{"formula": "ordered CaAs₀.₅P₀.₅", "sg": "R3m, no. 160", "xc": "r²SCAN+rVV10", "effective hole mass parallel to the ab plane [m_e]": 0.61, "m*h,∥c [m_e]": 0.54}
{"formula": "Ga₂InKCl₈", "sg": "P3̄m1, no. 164", "xc": "r²SCAN+rVV10", "effective hole mass parallel to the ab plane [m_e]": 4.5, "m*h,∥c [m_e]": 9.7}
{"formula": "In₂Mg₃Se₆", "sg": "R3, no. 146", "xc": "r²SCAN+rVV10", "effective hole mass parallel to the ab plane [m_e]": 4.5, "m*h,∥c [m_e]": 0.48}
{"formula": "Cs6Au2BrCl3", "sg": "C2/m", "xc": "r²SCAN+rVV10", "b-axis hole effective mass [m_e]": 2.6, "mh at 2° to [001] [m_e]": 22}